DFT results

regular Al-O bond near the interface of Al2O3 on Ge(001), 0.9 Å into the amorphous Al2O3 from interface 1, the upper (001) face of Ge against Al2O3, total charge 0, reaction: Al-O + HF → Al-F + H-O / r2SCAN meta-GGA (remark: one path at one site in one model; a route with other bond changes is lower; not checked against measurements) / forward energy barrier 0.99 eV
OH-terminated α-cristobalite SiO2(101) with 4.9 single Si-OH groups per nm², band of the O-H stretch of hydrogen-bonded OH bonded to Si (the lower in wavenumber of 2 such; one mode per cell) at the reacting site before the step Sn-O-H* + HfCl4 → Sn-O-HfCl3* + HCl (earlier: SnCl4 binds at O-H and loses Cl as HCl, then H2O replaces the grafted group's Cl with OH, releasing HCl (three times)), 1.6 nm² per periodic cell / DFT (PBEsol) (remark: not checked against measurements) / per-cell infrared absorption intensity for light polarized normal to the surface 170 km/mol